Calculated properties

At the r2SCAN+rVV10 with HSE06 band edges level, interstitial Te in KNaTe [Pnma] (in the growth that favours it most) shows an E$_{f}$(q = +2, E$_{F}$ = E$_{VBM}$) of 0.90 eV, an E$_{f}$(q = +1, E$_{F}$ = E$_{VBM}$) of 0.94 eV, an E$_{f}$(q = 0, E$_{F}$ = E$_{VBM}$) of 1.38 eV, an E$_{f}$(q = -1, E$_{F}$ = E$_{VBM}$) of 4.16 eV and an E$_{f}$(q = -2, E$_{F}$ = E$_{VBM}$) of 6.51 eV.

According to r2SCAN+rVV10 with HSE06 band edges, O$_\text{As}$ in Ca$_{4}$As$_{3}$ [Pbam] (at (0.14, 0.86, 0), Wyckoff 4g, synthesis conditions most conducive to this defect) (remark: further charges may be stable) has an E$_{f}$(q = +1, E$_{F}$ = E$_{VBM}$) of 1.40 eV, an E$_{f}$(q = 0, E$_{F}$ = E$_{VBM}$) of 2.31 eV and an E$_{f}$(q = -1, E$_{F}$ = E$_{VBM}$) of 3.65 eV.

According to r2SCAN+rVV10 with HSE06 band edges, K$_\text{Li}$ in K$_{2}$LiInAs$_{2}$ [Cmce] (growth conditions most conducive to defect formation) has an E$_{f}$(q = 0, E$_{F}$ = E$_{VBM}$) of 0.85 eV and an E$_{f}$(q = -1, E$_{F}$ = E$_{VBM}$) of 2.89 eV.

At the r2SCAN with HSE06 band edges level, C$_\text{O}$ in lithium niobite (LiNbO$_{2}$) [R3m] (3a site at x = 0, y = 0, z = 0.59, growth conditions giving the lowest defect formation energy) (remark: further charges may be stable) shows an E$_{f}$(q = -2, E$_{F}$ = E$_{VBM}$) of 4.36 eV.